Computed values

## rhombohedral GaZn3Nb2 (No. 166), neutral Zn-site vacancy (V_Zn), 24-atom host supercell
r2SCAN meta-GGA results
D(E) averaged from about 0.4 eV below to about 0.4 eV above EF: 0.488 states/eV per atom

## rhombohedral In4Rh2IrBa (10-10) surface (No. 166), slab thickness = 6.5 Å
DFT (PBEsol) results
electron work function: 3.7 eV

## monoclinic In7P6As (No. 5), neutral H at an interstitial site (H_i), 28-atom host supercell
r2SCAN meta-GGA results
maximum host-atom displacement: 0.480 Å

## Cs2Sr2AsBi (P4mm), Sn substituting for Bi, 1 in 4
MS0 results
remark: doubtful: it includes the strain energy of another functional's geometry
substitution energy: 1.6 eV

## tetragonal Co3Fe4 (001) surface (No. 139), slab thickness = 9.8 Å
r2SCAN meta-GGA results
⟨dNN⟩: 2.438 Å
height difference between the highest and lowest nuclei in the film: 8.434 Å
shortest interatomic distance: 2.423 Å

## rhombohedral Y5P4Sb (No. 166)
r2SCAN meta-GGA results
a: 4.063 Å
lattice parameter c: 50.70 Å

## tetragonal CuCo4Sc5 (110) surface (No. 123), slab thickness = 4.3 Å
HSE06 hybrid DFT results
remark: doubtful: it includes the strain energy of another functional's geometry
surface energy: 1.8 J/m^2

## CdZn2HgS3Se (P1)
DFT (PBEsol) results
atomic volume: 23 Å³/atom

## hexagonal VCsI3 (10-10) surface (No. 194), slab thickness = 6.9 Å
r2SCAN meta-GGA results
remark: not the ground state
ionisation energy: 3.9 eV

## monoclinic Bi2AgLiSe4 (No. 10), neutral Bi-site vacancy (V_Bi) (site 2 of 2), 32-atom host supercell
HSE06 hybrid DFT results
computed largest energy gap near the Fermi level: 0.814 eV
computed energy of the lowest unoccupied state relative to the highest occupied state: 0.000 eV

## orthorhombic NiCo5Mn6 (001) surface (No. 71), slab thickness = 12.0 Å
HISS results
remark: doubtful: it includes the strain energy of another functional's geometry
surface energy: 0.8 J/m^2

## TaRuCu2 (I4/mmm), (100) surface, 7.3 Å film
r2SCAN meta-GGA results
electron work function: 4.6 eV

## hexagonal Al2AgPtTi2 (No. 187)
PET-OMat-S (machine-learned potential) results
heat of formation: -0.6 eV per atom

## trigonal NbTa2CN2 (No. 156), P substituting for N (P_N) (next to 6 Ta), 1 out of 8
MACE-MPA-0 (machine-learned potential) results
substitution energy: 2.2 eV

## trigonal PtSnSe4 (No. 164), W substituting for Sn (W_Sn), 1 out of 4
rev-vdW-DF2 results
substitution energy: 0.3 eV

## rhombohedral AlRu4Nb2Ti (No. 166), neutral Ti-site vacancy (V_Ti), relative to the pure elements, supercell of 32 atoms
r2SCAN meta-GGA results
energy of formation: 2.5 eV

## orthorhombic Pt5NbTa3 (No. 44)
r2SCAN meta-GGA results
density: 18.23 g/cm3
⟨dNN⟩: 2.780 Å
a: 3.854 Å
b: 8.749 Å
lattice parameter c: 8.707 Å
average nearest-neighbor distance around Ta (CN = 12): 2.861 Å

## orthorhombic Zn5NiSc6 (No. 65), neutral Sc-site vacancy (V_Sc) (next to 1 Ni, 6 Sc and 7 Zn), relative to the pure elements, supercell of 36 atoms
PET-OMAD-S (machine-learned potential) results
energy of formation: 2.2 eV

## Fe3CuSb12 (R-3)
DFT-LDA results
D(E) averaged from about 0.4 eV below to about 0.4 eV above EF: 0.672 states/eV per atom
spin polarisation of the electronic states near the Fermi level: -26.07 %
highest spin magnetic moment among all atomic sites: 0.372 μ_B

## full-Heusler SnPd2Sc, Ti substituting for Sc (Ti_Sc), 1 out of 8
r2SCAN meta-GGA results
substitution energy: 1.0 eV

## tetragonal NiPd2Sc (No. 123), Cu substituting for Ni (Cu_Ni), 12.5% Cu-doped
DFT (PBEsol) results
remark: doubtful
net spin magnetic moment per cell: 1.508 μ_B

## tetragonal AgAu4 (No. 139), In substituting for Ag (In_Ag), 1 out of 5
vdW-DF-cx results
remark: doubtful: it includes the strain energy of another functional's geometry
substitution energy: -0.4 eV

## orthorhombic Al2CuNi3 (100) surface (No. 65), slab thickness = 5.2 Å
r2SCAN meta-GGA results
surface energy: 2.3 J/m^2

## trigonal SnSi3C2Ge2 (No. 156)
GFN1-xTB (tight binding) results
D(E) averaged from about 0.4 eV below to about 0.4 eV above EF: 0.098 states/eV per atom

## cubic PtCoSi (No. 216)
MS-B86bl results
D(E) averaged from about 0.4 eV below to about 0.4 eV above EF: 0.470 states/eV per atom

## Pd6AgZn2 (Fmmm)
PET-OMAD-S (machine-learned potential) results
atomic volume: 14 Å³/atom

## rhombohedral Pt2PdSb2 (No. 166), In substituting for Sb (In_Sb), 1 out of 14
optB88-vdW results
remark: doubtful: it includes the strain energy of another functional's geometry
substitution energy: 0.1 eV

## BaMgBiH (P4/nmm), (100) surface, 7.1 Å film
HSE06 hybrid DFT results
electron affinity χ: 2.6 eV

## CsRb4I5 (R-3m), Sr substituting for Rb (site 2 of 2), 1 in 12
r2SCAN+D3(BJ)-ATM results
remark: doubtful: it includes the strain energy of another functional's geometry
substitution energy: 1.4 eV

## hexagonal Au5Ta (No. 189)
r2SCAN+SOC results
D(E) averaged from about 0.2 eV below to about 0.2 eV above EF: 0.345 states/eV per atom

## orthorhombic SnMnCs2Te4 (001) surface (No. 70), slab thickness = 6.3 Å
DFT (PBEsol) results
surface energy: 0.1 J/m^2

## LaYIrGa (Amm2)
DFT (PBEsol) results
compression modulus: 83 GPa